First-principles data

At the PET-OMat-S+D3(BJ) (machine-learned potential) level, HfZrSnSe6 (#149) (-1.5% biaxial strain in the (0001) plane, other dimensions held) shows a lowest optical phonon at the zone centre (negative if imaginary) of 45.38 cm⁻¹.
At the r²SCAN level, ordered ZnS0.25Se0.25Te0.5 (#156) shows a lowest optical phonon at the zone centre (negative if imaginary) of 36.91 cm⁻¹.